Calculated properties

1. AuTlI2Br2 [C2/c]: r2SCAN+rVV10 hole mass (harmonic mean over directions) 1.036 m_e, highest zone-centre vibration of the computed cell 217.3 cm⁻¹, energy of mixing from AuTlBr4 and AuTlI4 in the C2/m structure -2.172 meV/atom
2. Al2Sn4O11 [P-1]: HSE06+D3(BJ) (remark: doubtful) hole mass (harmonic mean over directions) 3.512 m_e
3. Cs2ThBr2Cl3I [Fmm2]: r²SCAN hole mass (harmonic mean over directions) 1.076 m_e, highest zone-centre vibration of the computed cell 279.9 cm⁻¹
4. Sn2PbSiO8 [Cmm2]: r2SCAN-L hole mass (harmonic mean over directions) 1.717 m_e